[hybrid DFT (HSE06)] AgMg4Zn [Cmmm] (remark: doubtful: the cell and its end members may not have kept one structure): ΔH_mix relative to AgZn5 (P-62m) and AgMg5 (P-62m) = -23.43 meV per atom